Calculated properties

| Formula | Space group | System | expt. | Theory | Remark | Result |
|---|---|---|---|---|---|---|
| Pd4Nb | I4/m | (001) in-plane biaxial strain of -0.5% | - | LAK | - | density of states within about 0.2 eV of the Fermi level 0.674 states/eV per atom |
| ScInAlN3 | P3m1 | at 2 GPa | - | DFT-r2SCAN | - | lowest optical phonon at the zone centre (negative if imaginary) 138.6 cm⁻¹; mean lattice thermal conductivity at 300 K 10.17 W/(m K); lattice thermal conductivity across the c axis at 300 K 10.62 W/(m K); lattice thermal conductivity along the c axis at 300 K 9.257 W/(m K); mean lattice thermal conductivity at 300 K with a single isotope of each element 10.17 W/(m K) |
| Zn5MgS2Se4 | Cm | - | - | r2SCAN+D3(BJ) | - | calculated band gap 2.17 eV |
| Sn3SiO8 | C2 | - | - | DFT-r2SCAN | doubtful | hole mass (harmonic mean over directions) 6.204 m_e |
| wurtzite BeTe | P6_3mc | (0001) in-plane biaxial strain of +2.4% | unstrained BeTe (F-43m): band gap 2.8 eV (indirect) | DFT-HSE06 | - | calculated band gap 2.92 eV |
| RuKF6 | R-3 | - | - | DFT (LDA) | - | net moment 0.38 μB/atom |
| Al2GaP3 | I-4m2 | (001) in-plane biaxial strain of -1% | - | DFT-r2SCAN | without LO-TO splitting | top optical phonon 468 cm-1 |
| PtSe2O8 | C2/m | - | - | rVV10 | doubtful: it relaxed to a cell whose proportions differ from the given one's by over 8% | energy of formation -0.47 eV/atom |